Q: What does HISS give for an O vacancy with added N near the interface of amorphous HfO2 on amorphous InGa3Zn2O8 (1.4 Å into the amorphous InGa3Zn2O8 from interface 1) (remark: one site in one model; includes a wider rearrangement of the stack; a lower state of another sort isn't counted; a lower structure may be missing; the passivant doesn't stay bonded at the defect; its depth differs with its charge; not checked against measurements)?
A: The reaction energy of passivation with N2 as the atomic reservoir, E_F at midgap of amorphous InGa3Zn2O8 (negative if exothermic) is -1.09 eV and the energy change on passivation from NH3, evolving 3/2 H2, with the Fermi level at midgap of amorphous InGa3Zn2O8 (exothermic < 0) is 0.13 eV.

Task: estimate the DFT-r2SCAN result for an As vacancy with added N near the Al2O3/As-terminated GaAs(001) interface (at a depth of 0.7 Å in GaAs, measured from interface 1 between its upper As-terminated (001) face and Al2O3) (remark: one site in one model; includes a wider rearrangement of the stack; the defect moves or rebonds away from this site; not checked against measurements).
Answer: ΔE_rxn for passivation at E_F = (E_C + E_V)/2 of GaAs (molecular N2 reservoir, negative = exothermic) -1.74 eV and passivation ΔE (exothermic negative) for reaction with NH3 giving off 3/2 H2, Fermi level at gap center of GaAs -0.75 eV